DFT results

At the GGA-PBE level, a nanosheet of Y$_2$Te$_2$S shows an electron affinity of 4.97 eV.
At the r²SCAN level, Al$_\text{Cd}$ (next to 4 S) in orthorhombic ordered CdS$_{0.75}$Se$_{0.25}$ (space group Pmm2) (1 of 16 replaced) (remark: doubtful) shows a ΔE$_{sub}$ of -0.04 eV.
At the GGA-PBEsol level, Pt substituting for Ir in A15 Ti3Ir (space group Pm-3n) (1 in 8) shows a lattice parameter a of 4.954 Å, an average distance from the dopant site to its 12 nearest neighbors of 2.784 Å and a lattice volume change on a per-atom basis of 0.204 %.
When the (111) surface of CaF2 (Fm-3m) is measured, the surface energy is 0.45 J/m² (fluorite, single crystal, (111) face, cleavage). At the PET-MAD-S 1.6 (machine-learned potential) level, the (111) surface plane of cubic calcium fluoride CaF$_2$ (space group Fm$\bar{3}$m) (film thickness 18.8 Å) shows a surface energy γ of 0.50 J/m2.
At the PET-OMat-S (machine-learned potential) level, monoclinic HfWN$_2$O$_2$ (space group Pc) shows a bulk modulus of 227 GPa.
According to vdW-DF2, the (10$\bar{1}$0) surface plane of trigonal zirconium vanadium nitride ZrV$_2$N$_3$ (space group P$\bar{3}$m1) (film thickness 7.8 Å) has a calculated E$_{gap}$ of 0.00 eV.
According to HSE06@PBE, a nanosheet of monoclinic ordered MoS$_{0.5}$Se$_{1.5}$ (space group P2/m) (2-layer) has an electron affinity of 3.49 eV.
At the SevenNet-0 (machine-learned potential) level, neutral O$_\text{i}$ in cubic SrHfO$_3$ (40-atom supercell, referenced to the pure elements) shows an E$_f$ of 1.83 eV.